PET-MAD-S 1.6 (machine-learned potential) run on Au4Ag3In2 (space group C2/m) finished: minimum optical phonon frequency ω_min at the Γ point (imaginary modes negative) = 39.05 cm⁻¹
PET-OMat-S (machine-learned potential) run on Ru₅CrSi₄ (space group P4/mmm) (remark: not the ground state) finished: minimum optical phonon frequency ω_min at the Γ point (imaginary modes negative) = 61.82 cm⁻¹
DFT-PBEsol run on GaCu₇Si₂ (space group I4/mmm) finished: minimum optical phonon frequency ω_min at the Γ point (imaginary modes negative) = 53.55 cm⁻¹
DFT-PBEsol run on ordered Sc₀.₈Ga₀.₂N (space group Immm) finished: minimum optical phonon frequency ω_min at the Γ point (imaginary modes negative) = 87.49 cm⁻¹
PET-OMat-S (machine-learned potential) run on Pd₂CaSb (space group Pnma) finished: minimum optical phonon frequency ω_min at the Γ point (imaginary modes negative) = -31.33 cm⁻¹
DFT-PBEsol run on double perovskite PtLa₂MgO₆ finished: minimum optical phonon frequency ω_min at the Γ point (imaginary modes negative) = 78.34 cm⁻¹
DFT-PBEsol run on Al₅CuPtCo (space group P4mm) finished: minimum optical phonon frequency ω_min at the Γ point (imaginary modes negative) = 63.57 cm⁻¹
PET-OMat-S (machine-learned potential) run on Mg4ZnSe5 (space group I-4m2) finished: minimum optical phonon frequency ω_min at the Γ point (imaginary modes negative) = 46.31 cm⁻¹
SevenNet-0 (machine-learned potential) run on SnPd₂Ca (space group P6₃/mmc) finished: minimum optical phonon frequency ω_min at the Γ point (imaginary modes negative) = 45.57 cm⁻¹
SevenNet-0 (machine-learned potential) run on Ga3Al2NP4 (space group Cm) finished: minimum optical phonon frequency ω_min at the Γ point (imaginary modes negative) = 78.56 cm⁻¹
PET-OMat-S (machine-learned potential) run on MgSc2N (space group P63/mmc) finished: minimum optical phonon frequency ω_min at the Γ point (imaginary modes negative) = 38.04 cm⁻¹
MEAM (force field) run on Pt₄Mo (space group I4/m) finished: minimum optical phonon frequency ω_min at the Γ point (imaginary modes negative) = 106.6 cm⁻¹
PET-OMat-S (machine-learned potential) run on La6RhSn2 (space group P-62m) (remark: doubtful: it relaxed to a cell whose proportions differ from the given one's by over 8%) finished: minimum optical phonon frequency ω_min at the Γ point (imaginary modes negative) = 39.79 cm⁻¹
DFT-r2SCAN run on MgGdAg (space group P-62m) (remark: not the ground state; doubtful: it relaxed to a cell whose proportions differ from the given one's by over 8%) finished: minimum optical phonon frequency ω_min at the Γ point (imaginary modes negative) = 68.75 cm⁻¹
DFT-PBEsol run on AuScBaS₃ (space group Cmcm) finished: minimum optical phonon frequency ω_min at the Γ point (imaginary modes negative) = -31.74 cm⁻¹
DFT-PBEsol run on Rb3TaSe2Po2 (space group Fmm2) finished: minimum optical phonon frequency ω_min at the Γ point (imaginary modes negative) = 32.71 cm⁻¹